Simulation summary

Task: estimate the PBE result for CrCoB [Fmmm].
Answer: average volume per atom 9.0 Å3/atom

Task: estimate the r2SCAN result for ordered Cd$_{0.5}$Zn$_{0.5}$Te [P$\bar{4}$m2].
Answer: crystal density 5.65 g/cm³ and atomisation energy per atom 2.33 eV per atom

Task: estimate the r2SCAN result for Pa$_8$Ni$_6$Sn [R$\bar{3}$].
Answer: G 35 GPa and Young's modulus (Y) 95 GPa

Task: estimate the HSE06 result for Na2PdCl6 [Fm-3m].
Answer: calculated minimum vertical gap between the valence and conduction bands 2.05 eV

Task: estimate the r2SCANh result for CsLiS [P6$_3$/mmc].
Answer: magnetic moment per atom 0.00 Bohr magnetons per atom

Task: estimate the r2SCAN result for Sc$_3$UN$_4$ [I4/mmm].
Answer: crystal density 7.26 g/cm³, decomposition energy (negative if stable) 47 meV per atom, atomisation energy per atom 6.55 eV per atom and electronic density of states at the Fermi level N(E$_F$) 0.45 per eV per atom

Q: What does PBE give for praseodymium aluminate [R$\bar{3}$c] (remark: 4f moments left out)?
A: The magnetic moment per atom is 0.00 Bohr magnetons per atom.

Task: estimate the r2SCAN result for YCoC$_2$ [Amm2].
Answer: crystal density 5.98 g/cm³, atomisation energy per atom 6.40 eV per atom and electronic density of states at the Fermi level N(E$_F$) 0.351 per eV per atom